{"formula": "Al2InSb2As", "sg": "No. 156", "case": "neutral vacancy on the Sb sublattice (V_Sb) (next to 3 Al and 1 In), simulation box of 24 atoms", "xc": "mBJ", "remark": "doubtful: the moment doesn't fit the electron count, so bands are partly filled on this k-mesh", "net spin moment of the cell [μB]": 0.890, "largest spin moment on one atom [μB]": 0.054}
{"formula": "tetragonal TiPbO3", "case": "Bi incorporated on the Ti sublattice (Bi_Ti), dopant: Bi, 25%", "xc": "DFT-PBE", "net spin moment of the cell [μB]": 0.999, "largest spin moment on one atom [μB]": 0.162}
{"formula": "ordered Al0.5Ga0.5P", "sg": "No. 115", "case": "neutral vacancy on the Ga sublattice (V_Ga) (site 2 of 2), simulation box of 24 atoms", "xc": "revPBE+D3", "remark": "doubtful: the moment doesn't fit the electron count, so bands are partly filled on this k-mesh", "net spin moment of the cell [μB]": 0.840, "largest spin moment on one atom [μB]": 0.202}
{"formula": "Mo2NbVO10", "sg": "No. 99", "case": "neutral vacancy on the O sublattice (v_O) (next to 1 V), simulation box of 28 atoms", "xc": "PW91", "net spin moment of the cell [μB]": 3.047, "largest spin moment on one atom [μB]": 1.573}
{"formula": "Co3IrSi4", "sg": "No. 146", "case": "neutral antisite Si on the Ir sublattice (Si_Ir), simulation box of 32 atoms", "xc": "DFT-r2SCAN", "remark": "doubtful", "net spin moment of the cell [μB]": 0.956}
{"formula": "Mg3B2O6", "sg": "No. 58", "case": "Hg incorporated on the B sublattice (Hg_B), dopant: Hg, 25%", "xc": "PBE+D3(BJ)", "net spin moment of the cell [μB]": 1, "largest spin moment on one atom [μB]": 0.197}
{"formula": "CdCl2", "sg": "R-3m", "case": "neutral Cd vacancy, 48-atom cell", "xc": "DFT (LDA)", "net spin moment of the cell [μB]": 0.000, "largest spin moment on one atom [μB]": 0.000}
{"formula": "CuNaSe", "sg": "No. 129", "case": "Co incorporated on the Cu sublattice (Co_Cu), 1 out of 8", "xc": "DFT-PBEsol", "net spin moment of the cell [μB]": 2.074, "largest spin moment on one atom [μB]": 1.578}